RaHfO₃ [No. 221] by HSE06 => calculated direct gap Eg^dir 5.25 eV, calculated SOC-corrected band gap 5.01 eV
pyrite-type CdSe₂ [No. 205] by r2SCANh => calculated direct gap Eg^dir 1.78 eV, density 6.07 g/cc, energy above the lowest-energy combination of other phases 44 meV per atom
Te₃SO₁₂ [No. 2] by HSE06 => calculated direct gap Eg^dir 2.15 eV
PbGeO₄ [No. 88] by HSE06 => calculated direct gap Eg^dir 1.17 eV
NiMo₂O₇ [No. 2] by r2SCAN+U+rVV10 => calculated direct gap Eg^dir 2.58 eV, calculated SOC-corrected band gap 2.51 eV
CaV₂O₆·4H₂O [No. 2] by HSE06 => calculated direct gap Eg^dir 4.72 eV
SnH₆C₂P₂O₆ [No. 148] by HSE06 => calculated direct gap Eg^dir 6.67 eV
Th₂Pa₂O₉ [No. 164] by HSE06 => calculated direct gap Eg^dir 4.73 eV
Na₂SiB₃ [No. 166] by HSE06 => calculated direct gap Eg^dir 1.73 eV
NaBe₂AlO₄ [No. 166] by HSE06 => calculated direct gap Eg^dir 7.52 eV
Cu2CdHfS4 [I-4] by HSE06 => calculated direct gap Eg^dir 2.79 eV, calculated SOC-corrected band gap 2.44 eV
KNaNb2Te4 [P-3m1] by HSE06 => calculated direct gap Eg^dir 1.12 eV, calculated SOC-corrected band gap 0.88 eV
CsCa2PdSbO6 [C2/c] by HSE06 => calculated direct gap Eg^dir 3.55 eV
chalcopyrite AgAlSe₂ by HSE06 => calculated direct gap Eg^dir 2.32 eV, calculated SOC-corrected band gap 2.28 eV; vs experimental value: band gap = 2.55 eV (chalcopyrite)
In₂TeS₄ [No. 87] by HSE06 => calculated direct gap Eg^dir 2.71 eV
La₃FeO₆ [No. 36] by HSE06 => calculated direct gap Eg^dir 4.78 eV, density 5.98 g/cc, energy above the lowest-energy combination of other phases -5 meV per atom